{"compound": "L10 CoPt", "system": "double counting: fixed, kelvin: 600", "method": "PBEsol+DMFT at 600 K with a fixed double counting, paramagnetic", "DMFT bandgap E_g in the PM phase [eV]": 0.0, "correlation-induced mass enhancement calculated with DMFT": 3.00, "coefficient of the T-linear electronic heat capacity per formula unit in DMFT [mJ/(mol K²)]": 41.9, "largest PM-state long-lived site magnetic moment along one axis calculated with DMFT [μB]": 1.40, "largest instantaneous local magnetic moment along one axis from DMFT [μB]": 1.84, "expt.": "CoPt (phase not stated): band gap = 0 eV (metallic, no gap)"}
{"compound": "V2Mn2C3", "space_group": "#166", "system": "double counting: fixed, bands: r2scan, kelvin: 600", "method": "r2SCAN+DMFT at 600 K with a fixed double counting, paramagnetic", "DMFT bandgap E_g in the PM phase [eV]": 0.0, "largest PM-state long-lived site magnetic moment along one axis calculated with DMFT [μB]": 0.68, "largest instantaneous local magnetic moment along one axis from DMFT [μB]": 2.05}